Calculated properties

Task: estimate the DFT-HSE06 result for CsTlCu2BrCl3 (space group P1) (remark: doubtful: it relaxed to a cell whose proportions differ from the given one's by over 8%).
Answer: computed E_g 4.19 eV